Calculated properties

Crystal & Space group & Case & expt. & Functional & Remark & Result \\
\hline
AuNb$_7$ & No. 123 & - & - & LDA (VWN) & - & calculated bandgap energy 0.00 eV \\
RbBa2O6At & R-3 & - & - & LDA & - & formation enthalpy -2.02 eV atom⁻¹ \\
La2TiNbGe2 & P-4m2 & - & - & PBEsol+DMFT & - & maximum dynamically screened moment of a d shell in the paramagnetic state 0.200 μ_B; largest instantaneous d-electron local moment 1.761 μ_B; quasiparticle mass enhancement 1.077 \\
AlSeH & P1 & - & - & rVV10 & - & calculated bandgap energy 1.83 eV \\
Ba$_4$Zn$_4$SiGePb$_2$ & No. 44 & - & - & r2SCAN & - & formation enthalpy -0.51 eV atom⁻¹ \\
TiNb5 & C2/m & - & - & PBEsol & - & atomic volume 17.3 Å³/atom \\
BiOsBa$_2$O$_6$ & No. 148 & uniaxial strain ε = -0.75% along [1$\bar{1}$00] & - & MACE-MPA-0 (machine-learned potential) & not the ground state; doubtful: the cells may differ in a second way, such as a distortion that only some of them made, so their differences needn't come from the stated change; without LO-TO splitting & highest-frequency Γ mode without LO–TO splitting 664 cm^-1 \\
Ag$_2$CuTa$_4$ & No. 65 & - & - & EAM (force field) & - & bulk modulus K 152 GPa \\
Al$_3$AuLa & No. 107 & - & - & LDA & - & DOS within ~0.2 eV of E$_F$ 0.261 states/eV per atom \\
stannous selenide & No. 87 & - & SnSe (Pnma): formation enthalpy = -94.1 kJ/mol (298 K) & r²SCAN+rVV10 & - & formation enthalpy -0.36 eV atom⁻¹ \\
Al$_3$BP$_3$Sb & No. 25 & - & - & PET-OMat-S (machine-learned potential) & - & bulk modulus K 82 GPa \\
Cu$_2$Nb$_3$ & No. 139 & under an applied pressure of 4 GPa & - & r2SCAN & without LO-TO splitting & highest-frequency Γ mode without LO–TO splitting 260 cm^-1 \\